DFT-r2SCAN run on tetragonal TiNi6Cu (P4/mmm) finished: imaginary part of the interband dielectric function at 3 eV = 16, imaginary part of the interband dielectric function at 5 eV = 7.2
DFT-r2SCAN run on tetragonal TiNb2Rh (P4mm) finished: imaginary part of the interband dielectric function at 3 eV = 20, imaginary part of the interband dielectric function at 5 eV = 12
DFT-r2SCAN run on orthorhombic MgHf (Pmmn) finished: imaginary part of the interband dielectric function at 0.5 eV = 61, imaginary part of the interband dielectric function at 0.75 eV = 58, imaginary part of the interband dielectric function at 1 eV = 49, imaginary part of the interband dielectric function at 1.25 eV = 38, imaginary part of the interband dielectric function at 1.5 eV = 34, imaginary part of the interband dielectric function at 2 eV = 23
DFT-r2SCAN run on ScRhZn11 (C2/m) finished: imaginary part of the interband dielectric function at 0.5 eV = 121, imaginary part of the interband dielectric function at 0.75 eV = 66, imaginary part of the interband dielectric function at 1 eV = 45, imaginary part of the interband dielectric function at 1.25 eV = 35, imaginary part of the interband dielectric function at 1.5 eV = 27, imaginary part of the interband dielectric function at 2 eV = 17
DFT-r2SCAN run on monoclinic Sc3S4 (C2/m) finished: imaginary part of the interband dielectric function at 3 eV = 4.1, imaginary part of the interband dielectric function at 5 eV = 6.7
r²SCAN+rVV10 run on Ca2Rh (I4/mmm) finished: imaginary part of the interband dielectric function at 0.5 eV = 23, imaginary part of the interband dielectric function at 0.75 eV = 27, imaginary part of the interband dielectric function at 1 eV = 20, imaginary part of the interband dielectric function at 1.25 eV = 15, imaginary part of the interband dielectric function at 1.5 eV = 15, imaginary part of the interband dielectric function at 2 eV = 7.0
DFT-r2SCAN run on CuAuAl (I4mm) finished: imaginary part of the interband dielectric function at 0.5 eV = 10, imaginary part of the interband dielectric function at 0.75 eV = 16, imaginary part of the interband dielectric function at 1 eV = 15, imaginary part of the interband dielectric function at 1.25 eV = 19, imaginary part of the interband dielectric function at 1.5 eV = 18, imaginary part of the interband dielectric function at 2 eV = 16
DFT-r2SCAN run on SrIrPdGe2 (I-4m2) finished: imaginary part of the interband dielectric function at 3 eV = 11, imaginary part of the interband dielectric function at 5 eV = 6.7
DFT-r2SCAN run on Mg2Au4ZnGe (R-3m) finished: imaginary part of the interband dielectric function at 3 eV = 8.1, imaginary part of the interband dielectric function at 5 eV = 3.6
DFT-r2SCAN run on tetragonal argentic oxide (P42/mmc) finished: imaginary part of the interband dielectric function at 0.5 eV = 16, imaginary part of the interband dielectric function at 0.75 eV = 36, imaginary part of the interband dielectric function at 1 eV = 10, imaginary part of the interband dielectric function at 1.25 eV = 2.3, imaginary part of the interband dielectric function at 1.5 eV = 0.74, imaginary part of the interband dielectric function at 2 eV = 0.47
DFT-r2SCAN run on tetragonal CaAuZnAl2 (I4mm) finished: imaginary part of the interband dielectric function at 3 eV = 11, imaginary part of the interband dielectric function at 5 eV = 4.9
DFT-r2SCAN run on orthorhombic Pt2CuZn8 (Immm) finished: imaginary part of the interband dielectric function at 0.5 eV = 100, imaginary part of the interband dielectric function at 0.75 eV = 49, imaginary part of the interband dielectric function at 1 eV = 39, imaginary part of the interband dielectric function at 1.25 eV = 30, imaginary part of the interband dielectric function at 1.5 eV = 24, imaginary part of the interband dielectric function at 2 eV = 15
DFT-r2SCAN run on tetragonal Pr2BiO2 (I4/mmm) finished: imaginary part of the interband dielectric function at 0.5 eV = 5.4, imaginary part of the interband dielectric function at 0.75 eV = 1.3, imaginary part of the interband dielectric function at 1 eV = 0.50, imaginary part of the interband dielectric function at 1.25 eV = 0.25, imaginary part of the interband dielectric function at 1.5 eV = 0.22, imaginary part of the interband dielectric function at 2 eV = 0.13
DFT-r2SCAN run on cubic Sr2GaTcO6 (Fm-3m) finished: imaginary part of the interband dielectric function at 0.5 eV = 1.2, imaginary part of the interband dielectric function at 0.75 eV = 0.24, imaginary part of the interband dielectric function at 1 eV = 0.03, imaginary part of the interband dielectric function at 1.25 eV = 0.00, imaginary part of the interband dielectric function at 1.5 eV = 0.00, imaginary part of the interband dielectric function at 2 eV = 0.03
DFT-r2SCAN run on cubic Sc3Ni6Ge2 (Im-3m) finished: imaginary part of the interband dielectric function at 0.5 eV = 93, imaginary part of the interband dielectric function at 0.75 eV = 47, imaginary part of the interband dielectric function at 1 eV = 24, imaginary part of the interband dielectric function at 1.25 eV = 28, imaginary part of the interband dielectric function at 1.5 eV = 40, imaginary part of the interband dielectric function at 2 eV = 27
DFT-r2SCAN run on orthorhombic TaNb14Pd (Cmmm) finished: imaginary part of the interband dielectric function at 0.5 eV = 132, imaginary part of the interband dielectric function at 0.75 eV = 74, imaginary part of the interband dielectric function at 1 eV = 48, imaginary part of the interband dielectric function at 1.25 eV = 33, imaginary part of the interband dielectric function at 1.5 eV = 27, imaginary part of the interband dielectric function at 2 eV = 23
DFT-r2SCAN run on cubic Zr6Zn23Si (Fm-3m) finished: imaginary part of the interband dielectric function at 3 eV = 19, imaginary part of the interband dielectric function at 5 eV = 9.7
DFT-r2SCAN run on orthorhombic LaMg4 (Immm) finished: imaginary part of the interband dielectric function at 3 eV = 6.8, imaginary part of the interband dielectric function at 5 eV = 2.5
DFT-r2SCAN run on orthorhombic La2IrSi (Amm2) finished: imaginary part of the interband dielectric function at 3 eV = 12, imaginary part of the interband dielectric function at 5 eV = 9.3
DFT-r2SCAN run on Ba2MgAg3As4 (P-4m2) finished: imaginary part of the interband dielectric function at 0.5 eV = 13, imaginary part of the interband dielectric function at 0.75 eV = 6.7, imaginary part of the interband dielectric function at 1 eV = 4.4, imaginary part of the interband dielectric function at 1.25 eV = 3.8, imaginary part of the interband dielectric function at 1.5 eV = 3.5, imaginary part of the interband dielectric function at 2 eV = 6.5
DFT-r2SCAN run on LaPtZn2Al (Imm2) finished: imaginary part of the interband dielectric function at 0.5 eV = 72, imaginary part of the interband dielectric function at 0.75 eV = 64, imaginary part of the interband dielectric function at 1 eV = 45, imaginary part of the interband dielectric function at 1.25 eV = 28, imaginary part of the interband dielectric function at 1.5 eV = 20, imaginary part of the interband dielectric function at 2 eV = 11
DFT-r2SCAN run on tetragonal Ta2GaSb3 (P-4m2) finished: imaginary part of the interband dielectric function at 0.5 eV = 11, imaginary part of the interband dielectric function at 0.75 eV = 17, imaginary part of the interband dielectric function at 1 eV = 19, imaginary part of the interband dielectric function at 1.25 eV = 16, imaginary part of the interband dielectric function at 1.5 eV = 15, imaginary part of the interband dielectric function at 2 eV = 16
DFT-r2SCAN run on orthorhombic Y3Zn9Al2 (Immm) finished: imaginary part of the interband dielectric function at 0.5 eV = 77, imaginary part of the interband dielectric function at 0.75 eV = 62, imaginary part of the interband dielectric function at 1 eV = 42, imaginary part of the interband dielectric function at 1.25 eV = 31, imaginary part of the interband dielectric function at 1.5 eV = 26, imaginary part of the interband dielectric function at 2 eV = 18
r²SCAN+rVV10 run on RuIrTe6 (P-1) finished: imaginary part of the interband dielectric function at 3 eV = 22, imaginary part of the interband dielectric function at 5 eV = 6.9
DFT-r2SCAN run on tetragonal WFeAl (I4mm) finished: imaginary part of the interband dielectric function at 0.5 eV = 26, imaginary part of the interband dielectric function at 0.75 eV = 29, imaginary part of the interband dielectric function at 1 eV = 24, imaginary part of the interband dielectric function at 1.25 eV = 19, imaginary part of the interband dielectric function at 1.5 eV = 20, imaginary part of the interband dielectric function at 2 eV = 23
DFT-r2SCAN run on tetragonal HfRhPt2 (P4/mmm) finished: imaginary part of the interband dielectric function at 0.5 eV = 15, imaginary part of the interband dielectric function at 0.75 eV = 27, imaginary part of the interband dielectric function at 1 eV = 20, imaginary part of the interband dielectric function at 1.25 eV = 21, imaginary part of the interband dielectric function at 1.5 eV = 20, imaginary part of the interband dielectric function at 2 eV = 25
DFT-r2SCAN run on orthorhombic CaPd2Al5 (Immm) finished: imaginary part of the interband dielectric function at 0.5 eV = 48, imaginary part of the interband dielectric function at 0.75 eV = 41, imaginary part of the interband dielectric function at 1 eV = 40, imaginary part of the interband dielectric function at 1.25 eV = 28, imaginary part of the interband dielectric function at 1.5 eV = 22, imaginary part of the interband dielectric function at 2 eV = 17
DFT-r2SCAN run on cubic LiNi2Sn (Fm-3m) finished: imaginary part of the interband dielectric function at 0.5 eV = 11, imaginary part of the interband dielectric function at 0.75 eV = 7.0, imaginary part of the interband dielectric function at 1 eV = 9.3, imaginary part of the interband dielectric function at 1.25 eV = 11, imaginary part of the interband dielectric function at 1.5 eV = 12, imaginary part of the interband dielectric function at 2 eV = 10
r²SCAN+rVV10 run on La2PBr2 (P-3m1) finished: imaginary part of the interband dielectric function at 3 eV = 4.4, imaginary part of the interband dielectric function at 5 eV = 3.1
DFT-r2SCAN run on cubic CuGa2 (Fm-3m) finished: imaginary part of the interband dielectric function at 3 eV = 10, imaginary part of the interband dielectric function at 5 eV = 4.3
DFT-r2SCAN run on Ba2Au4Sn3Sb (P-4m2) finished: imaginary part of the interband dielectric function at 3 eV = 11, imaginary part of the interband dielectric function at 5 eV = 6.5
DFT-r2SCAN run on tetragonal BaRhIn5 (P4/mmm) finished: imaginary part of the interband dielectric function at 0.5 eV = 35, imaginary part of the interband dielectric function at 0.75 eV = 36, imaginary part of the interband dielectric function at 1 eV = 41, imaginary part of the interband dielectric function at 1.25 eV = 40, imaginary part of the interband dielectric function at 1.5 eV = 35, imaginary part of the interband dielectric function at 2 eV = 20